Simulation summary

TASK gives the hydrogen interstitial (H_i) in the vicinity of the Si(001)–SiO2 interface (structural model 2) (Δz = 0.4 Å into Si from interface 2, 2 Si bonded in the +1 state, 1 Si in the -1 state) (remark: one site in one model; its depth differs with its charge; the same calculation in HSE06 missed its lab check) an effective electron correlation energy, U_eff, of the defect in charge state 0 of -0.15 eV.
HISS predicts that a near-interface H_i at the GaN(0001)/pseudomorphic Al0.25Ga0.75N interface (depth 2.7 Å in GaN from interface 1 between Ga-face (0001) GaN and Al0.25Ga0.75N, coordinated by 1 N at q = +1, by 3 Ga at q = -1) (remark: one site in one model; its depth differs with its charge; the same calculation in HSE06 missed its lab check) has an effective electron correlation energy, U_eff, of the defect in charge state 0 of -1.88 eV.
r2SCAN predicts that V_O near the SiO2/4H-SiC interface, polar (0001) and (000-1) faces (0.7 Å into the amorphous SiO2 from interface 2, the C face, (000-1), of 4H-SiC against SiO2, at a site bonded to 1 C + 1 Si) (remark: one site in one model; the same calculation in HSE06 missed its lab check) has an effective electron correlation energy, U_eff, of the defect in charge state 0 of 4.31 eV.
HSE06 predicts that nitrogen vacancy near the interface of (0001)-oriented GaN with Al2O3 (6.1 Å into GaN from interface 2, N-face GaN (000-1) / Al2O3, 4-fold Ga coordination) (remark: one site in one model; not converged with the cell's size; this method missed its lab check) has an effective electron correlation energy, U_eff, of the defect in charge state +2 of -0.26 eV.
HSE06 gives near-interfacial H_i defect in an a-Al2O3/a-InGaZnO4 stack (d = 5.2 Å from interface 2 into a-Al2O3, bonding: 1 O (q = +1), 3 Al (q = -1)) (remark: one site in one model; its depth differs with its charge; this method missed its lab check) an effective electron correlation energy, U_eff, of the defect in charge state 0 of -3.47 eV.
HISS predicts that N on O's site in amorphous In-Ga-Zn oxide (In:Ga:Zn = 1:2:1) (at an O site originally bonded to Ga at 1.82 Å, Ga at 1.87 Å, In at 2.08 Å) (remark: a learned potential made the glass; not checked against measurements, and a related check on crystals missed; a single hole may be bound too weakly; one site in one model) has a U_eff of 1.57 eV.
HSE06 gives an N vacancy near the interface of Si3N4 deposited on the polar faces of Al0.25Ga0.75N (3.3 Å into the Al0.25Ga0.75N from interface 2 (N-face (000-1) Al0.25Ga0.75N against Si3N4), site bonded to 1 Al + 3 Ga) (remark: one site in one model; not converged with the cell's size; this method missed its lab check) an effective electron correlation energy, U_eff, of the defect in charge state +2 of -0.25 eV.
TASK gives a Ge dangling bond (backed by two Ge and one Si) near the interface of SiO2 on relaxed Si0.25Ge0.75(001) (0.5 Å into the Si0.25Ge0.75 from interface 2) (remark: one site in one model; the same calculation in HSE06 failed its lab check on Si and SiC) an effective electron correlation energy, U_eff, of the defect in charge state 0 of 0.76 eV.